* MnCo3 (Pm-3m): PET-OMat-S (machine-learned potential) volume 10 Å3/atom
* trigonal In3GaN3As (P3m1), +2% biaxial strain parallel to (11-20): GFN1-xTB (tight binding) volume 18 Å3/atom
* W3MoS3Se5 (Cm), -1.6% biaxial strain in the (100) plane: PET-OMAD-S+D3(BJ) (machine-learned potential) volume 17 Å3/atom
* Hf3Ti4N7 (R-3m), at 8 GPa: DFT (PBE) volume 10 Å3/atom